{"formula": "Ni2Te3O8", "sg": "P1", "xc": "r2SCAN+U", "net spin moment [μB per atom]": 0.00}
{"formula": "HoOCl", "sg": "P4/nmm", "xc": "r²SCAN", "remark": "4f moments left out", "net spin moment [μB per atom]": 0.00}
{"formula": "CoSbSe", "sg": "P213", "xc": "r2SCAN+rVV10", "net spin moment [μB per atom]": 0.00}
{"formula": "Ag2Mg5Cd3I12Br6", "sg": "P321", "xc": "r2SCAN+rVV10", "net spin moment [μB per atom]": 0.00}